According to PBEsol, Ge2STe [Cm, #8] (biaxially strained by -1% in the (100) plane) has an energy relative to the unstrained cell of 1.486 meV/atom and a mean in-plane stress, positive in tension of -1.059 GPa.

According to PBE, In3Al2As5 [Cm] (+1.5% biaxial strain in the (100) plane) has a volume of 27.5 Å³ per atom.

According to LDA+U, CuSnO2 [P4mm, #99] has a mean Fermi velocity of 3.333 10⁵ m/s.

According to PBE+U, Cu5CoO4 [Aea2, #41] has a formation energy of -0.68 eV per atom.